Computed values

With PBEsol on r2SCAN+rVV10 geometries, we obtain for a free-standing (111) slab of monoclinic (P21/c) ZrO₂ with 2 cation layers (with 4 × (O replaced by 2 F) on each face per 49 Å² cell) (remark: not checked against measurements) a surface energy per unit area (mean of both faces, relative to the crystal and free HF and H2O at 0 K) of -0.7 J/m^2, a formation energy relative to bulk monoclinic P21/c and gas-phase HF and H₂O at 0 K of -551.1 meV per cation, a ΔE_rxn per O exchanged for 2 F (clean-slab reference, HF consumed, H₂O formed, negative if favored) of -1.520 eV and an absolute difference in E_vac between the top and bottom surfaces of 0.00 eV.
Calculations on gaseous Rh(CH3O)(CO)2 with ωB97X-D3(BJ) yield a total dipole moment of 0.38 D.
Calculations on an adlayer of NH3 on Cu(111) (0.9 nm² cell) with rev-vdW-DF2 yield a coverage-averaged adsorption energy at 1.1/nm², per adsorbate, negative when stable of -0.67 eV, a coverage-averaged adsorption energy at 2.2/nm², per adsorbate, negative when stable of -0.59 eV, a coverage-averaged adsorption energy at 3.3/nm², per adsorbate, negative when stable of -0.52 eV, a coverage-averaged adsorption energy at 4.4/nm², per adsorbate, negative when stable of -0.47 eV and a coverage-averaged adsorption energy at 6.7/nm², per adsorbate, negative when stable of -0.30 eV.
With r2SCAN+rVV10, we obtain for a substrate-free HfO₂ film with a thickness of 8 cation layers, cut parallel to the (011) plane of the polar Pca21 crystal (polar axis c, with 3 H2O taken up on each face and 1 × (H⁺ taken off on the positive face and H⁺ added on the negative face) per 37 Å² cell) (remark: not checked against measurements) a distance between cation planes 7 and 8, counting from the positively polarised side of 1.701 Å.
With rev-vdW-DF2//r2SCAN+rVV10, we obtain for the etch step (*Si)GeH3 + H2O(g) → *SiH + GeH3(OH)(g) (H2O breaking the last Ge-Si back bond) on Si(111) surface with each topmost Si atom bonded to one H atom (1.15 nm² cell) (remark: not checked against measurements) a reactant adsorption energy (negative if bound) of -0.11 eV, an E(separated products) − E(separated reactants) of 0.41 eV, a reaction energy from separated reactants to adsorbed products of 0.20 eV and a desorption energy E_des of the volatile product of 0.21 eV.
With HSE, we obtain for a Si dangling bond (backed by three Si, a centre of the Pb family) near the interface of (110)-oriented Si with a HfO₂/SiO₂ stack on top (0.8 Å into the Si from interface 1, the upper (110) face of Si against SiO2) (remark: one site in one model; this method missed its lab check) an isotropic 29Si hyperfine splitting constant of the atom bearing the most spin density, in the 0 charge state of -252.7 MHz.
Calculations on Al on Sn's site in rutile SnO2 [P42/mnm] (charge +1, spin 1, about C1 symmetry, nucleus: Sn with 6 O at 2.06 to 2.08 Å, 4.67 Å from the atom with the most spin) with DD-PBE0 on HSE06 geometries yield an atomic spin population (Voronoi partitioning) of 0.000 electrons.
Calculations on O on N's site next to a vacancy of N in wurtzite AlN [P63mc] (charge 0) with r²SCAN yield a Bader charge on a single N atom at 3.5 Å from the defect centre of -2.39 e, a Bader charge on a single N atom at 3.7 Å from the defect centre of -2.40 e, a Bader charge on a single N atom at 3.8 Å from the defect centre of -2.39 e, an avg. Bader charge (2 N sites, 4.0 Å from defect center) of -2.40 e, an avg. Bader charge (2 N sites, 4.3 Å from defect center) of -2.40 e and an avg. Bader charge (2 N sites, 4.7 Å from defect center) of -2.42 e.
With optB88-vdW//r2SCAN+rVV10, we obtain for the reaction O-H* + MoO2Cl2 → O-MoO2Cl* + HCl at a full inhibitor layer of (dimethylamino)trimethylsilane (bound by SiMe3(NMe2) + H* → SiC3H9* + C2H7N; 2.7 per nm²) on amorphous WO₃ with 4.1 OH/nm² (model of the native oxide on W) (1.46 nm² cell) (remark: not checked against measurements; from a constrained structure, not a true saddle; one patch of a glass that a learned potential made; the products lie above the transition state) an apparent activation energy relative to the separated reactants of 0.96 eV and a ΔE_TS = E_TS(with inhibitor) − E_TS(without inhibitor), best site on each surface of 1.24 eV.
Calculations on CH₃CH(CH₃)NCH(ads) → CH₃CH(CH₃)NC(ads) + H(ads) on the Ni(111) surface with rev-vdW-DF2 (remark: this method missed its lab check) yield an activation energy from the adsorbed reactant of 0.76 eV.
Calculations on one Pd atom on free-standing monolayer 1T-PtS2 with two S vacancies, one in each face and as close as they can be with rev-vdW-DF2 on r2SCAN+rVV10 geometries (remark: not checked against measurements; the empty opening is metastable) yield a through-plane migration barrier across the sheet from the landing site of 2.17 eV.
Calculations on Ir(CH₂CCH₂)* → Ir* + CH₂CCH₂* on the Ir(211) surface with harmonic transition-state theory on optB88-vdW//rev-vdW-DF2 (remark: the same calculation in rev-vdW-DF2 missed its lab check on barriers) yield a log10 of the forward rate coefficient in s⁻¹ at 200 °C of 3.9, a log10 of the forward rate coefficient in s⁻¹ at 300 °C of 5.5, a log10 of the forward rate coefficient in s⁻¹ at 400 °C of 6.6 and a log10(k_rev/s⁻¹) at 300 °C, per site at unit coverages of 6.8.
With PBE0-D3(BJ)/SMD//B3LYP-D4, we obtain for the aqueous cleavage of the In-P bond of InCl2(H2O)-PH2 (a cluster model of InP) by HF (3 further explicit waters, etchant at 1 mol/L, a path on which the metal first binds the new group) (remark: this method missed its lab check; the change with temperature is unreliable; the metal has fewer neighbors than in many solids, so may react far more easily than its film; the metal may hold too few waters; ωB97M-V's barriers on metals are below measured ones) a log10(k_Eyring/s⁻¹) per bond at 80 °C with 1 mol/L etchant of 3.4.
With PBE0-D3(BJ)/SMD//B3LYP-D4, we obtain for Si-Si bond hydrolysis (Si cluster model: Si(SiH₃)₂(OH)-SiH₃, assisting base: ethylenediamine, solvent: water) (3 further explicit waters, etchant at 1 mol/L, associative path) (remark: this method missed its lab check) a ΔG‡ at 25 °C (maximum rise in G from the reactants or any prior minimum) of 45.1 kJ/mol and a log10(k_Eyring/s⁻¹) per bond at 25 °C with 1 mol/L etchant of 4.9.
Calculations on the elementary step cyclo[C(CH₂CH₃)(SiH₃)CHCHCHCH]* → C5H4Et* + SiH₃* on the NiSi(111) surface terminated by both nickel and silicon with optB88-vdW//rev-vdW-DF2 (remark: the same calculation in rev-vdW-DF2 missed its lab check; a much lower path may exist; only an estimate, as no saddle converged) yield an activation energy from the adsorbed reactant of 1.49 eV and an apparent activation energy relative to the gas-phase reactant of -0.22 eV.
Calculations on a surface Mo atom (bonded to 10 Mo, and to F of the adsorbate; level with the adsorbate-free surface's top heavy atom; one of 6 alike) beside reacted NF3 (split into N (on Mo) and 3 × F (on Mo)) on clean Mo(110) surface (coverage 0.89 per nm²) with r2SCAN on r2SCAN+rVV10 geometries (remark: other products may be lower) yield a Bader atomic charge q(Mo) in the electronic ground state of 0.20 e, a final-state Bader charge of Mo, including the core-hole charge of -0.22 e and a range (max − min) of Mo 3d5/2 shifts over like atoms in the initial-state approximation of 0.09 eV.
With HSE, we obtain for germanium replacing selenium (Ge_Se) in 2H-WSe₂ (with the pure elements as reservoirs) (remark: not checked against measurements) a defect formation enthalpy with the Fermi energy at midgap of 2.88 eV, a favored charge state for the Fermi level at the gap center of -1 e, a formation energy (charge 0, Fermi level at VBM) of 3.15 eV, a formation energy (charge -1, Fermi level at VBM) of 3.64 eV and a formation energy (charge -2, Fermi level at VBM) of 4.79 eV.
With B3LYP-D4/C-PCM with no outer waters, we obtain for aqueous [Ni(NO3)(H2O)5]⁺ (octahedral, triplet, ligand bound by 1 O; ligand, in any protonation state: nitrate) a Ni–O(ligand) bond length of 2.087 Å and a Ni–OH2 bond length of 2.085 Å.
With r2SCAN+rVV10, we obtain for one H2 molecule in amorphous Nb2O5 (at one cell's lowest site, centred 2.62 Å from the nearest atom of the undisturbed glass, closest contact H to O 2.45 Å) (remark: not checked against measurements; a learned potential made the glass) an incorporation energy relative to the isolated gas species (negative if bound) of -0.20 eV and a zero-point energy (ZPE) contribution to the energy of solution of 0.10 eV.
With B2GP-PLYP-D3(BJ)//ωB97X-D3(BJ), we obtain for the gas-phase ion-pair formation e⁻ + WO2(OEt)2 → WO2(OEt)⁻ + OEt⁺ (rearranged) + e⁻ (remark: not checked against measurements) a thermochemical threshold at 0 K of 9.08 eV.
With RPBE//rev-vdW-DF2, we obtain for the elementary step cyclo[C(CH₂CH₃)(SiI₂)CHCHCHCH]* → C5H4Et* + SiI₂* on IrSi(011) (Si termination, cell axes b < a < c) (remark: a lower path, on which other bonds change too, may exist) an activation energy from the adsorbed reactant of 0.85 eV.
With ωB97M-V//r2SCAN+rVV10, we obtain for an inhibitor layer of trichloro(propyl)silane (bound by Si(nPr)Cl3 + H* → SiC3H7Cl2* + HCl) on amorphous Al2O3 with 7.2 OH per nm² (1.11 nm² cell) (remark: r2SCAN+rVV10 missed its lab check on layers' densities and losses; one patch of a glass that a learned potential made; the slab has a lower form) a coverage at saturation, defined by site exhaustion or by further molecules gaining over 0.8 eV less than the first of 2.7 molecules per nm².
Calculations on the gas-phase dissociative ionization e⁻ + InMe(iPr) → InMe⁺ + iPr + 2 e⁻ with B2GP-PLYP-D3(BJ)//ωB97X-D3(BJ) (remark: not checked against measurements) yield a thermochemical threshold at 0 K of 7.99 eV.
Calculations on an O atom (bonded to 1 In and 3 Zn; 3.45 Å from the defect) at interstitial H (charge +1; as a hydroxyl; nearest metals Zn at 2.5 Å, Zn at 2.5 Å, Zn at 2.6 Å, Zn at 2.6 Å and Zn at 2.6 Å) in amorphous In-Zn-O with In:Zn = 1:3 with r²SCAN (remark: not checked against measurements; a learned potential made the glass; includes a lasting rearrangement of the glass; without the cell's charged background, about 0.2 eV higher per unit of positive charge; with the core hole its sign may differ) yield an O 1s BE shift (initial state only) vs. mean O BE of the defect-free film of 0.16 eV and an initial-state oxygen 1s core-electron binding energy minus that of the same atom without the defect of 0.03 eV.
Calculations on the reaction Ru(tmm)(CO)3(g) + 4 HCOOH(g) → Ru(s) + 11 CO(g) + 7 H2(g) (tmm: trimethylenemethane) with ωB97M-V with measured sublimation enthalpies (remark: this method missed its lab check) yield a Δ_rH(298 K) of 7.03 eV.
With HSE06 (relaxed in HSE06) + transition-state theory with r2SCAN prefactors, we obtain for hydrogen interstitial (H_i) in amorphous Ga-Zn oxide with Ga:Zn = 2:1 (168-atom sample no. 3) (remark: a learned potential made the glass; the activation energy is too high, to judge by measurements) a log D (base 10, D in cm²/s) for the +1 charge state at 100 °C of -19.0, a log D (base 10, D in cm²/s) for the +1 charge state at 200 °C of -15.3, a log D (base 10, D in cm²/s) for the +1 charge state at 300 °C of -13.0 and a log D (base 10, D in cm²/s) for the +1 charge state at 400 °C of -11.3.
Calculations on an O atom (bonded to 4 In at 2.13 to 2.38 Å) in amorphous In-Ga-Zn-O (In:Ga:Zn = 10:1:1) (defect-free, quenched sample 2) with LAK on r2SCAN geometries (remark: such values missed their lab check; a learned potential made the glass) yield a ¹⁷O quadrupole coupling C_Q (eQV_zz/h) of -2.49 MHz.
Calculations on the reaction C₂H₅* → CH₃* + CH₂* on Ni-terminated δ-Ni₂Si(100) (axes b < a < c) with rev-vdW-DF2 (remark: this method missed its lab check) yield an activation energy from the adsorbed reactant of 1.00 eV.
With PBEsol on r2SCAN+rVV10 geometries, we obtain for perovskite SrTiO3 ((001) film at -2% biaxial strain, space group I4cm, pseudocubic axes a ≤ b) (remark: not checked against measurements) an a-axis Born effective charge averaged over the O atoms of -3.24 e, an average O Born charge Z* parallel to b of -3.24 e and an avg. O Born effective charge (BEC, cc component) of -2.93 e.
Calculations on L10 TiGa with GGA-PBEsol (remark: not checked against measurements) yield a (ħω_p,a)² of 27.5 eV² and a squared Drude plasma frequency (ħω_p)² along c of 19.0 eV².
With B2GP-PLYP-D3(BJ)//ωB97X-D3(BJ), we obtain for the gas-phase dissociative ionization e⁻ + BCl2(NHMe) → BCl2⁺ + NHMe + 2 e⁻ (remark: not checked against measurements) a thermochemical threshold at 0 K of 12.87 eV.
Calculations on TiO₂ in the rutile structure ((101) film strained 25% of the way to the lattice of RhO2, space group P21/c) with r2SCAN+rVV10 (remark: not checked against measurements) yield a strain energy relative to the unstrained cell of 0.9 meV per formula unit, an average biaxial stress (+ tensile, − compressive) of -1.3 GPa, an in-plane strain imposed via the basal lattice parameter (positive = tensile) of -0.61 % and an in-plane misfit strain from the c lattice constant (tensile positive) of 1.14 %.